DFT results

Crystal  Case  Theory  Remark  ⁶⁷Zn NMR quadrupolar coupling parameter C_Q [MHz]
amorphous InGaZnO4 of low density (5.53 g/cm³)  Zn atom (bonded to 5 O; 4.00 Å from the defect) at interstitial H (charge -1; as H on metal; nearest metals In at 2.0 Å, In at 2.0 Å, Zn at 2.4 Å, Zn at 2.9 Å and In at 3.1 Å)  LAK on r²SCAN geometries  such values missed their lab check; a learned potential made the glass; usually not the lowest form at this charge  -16.9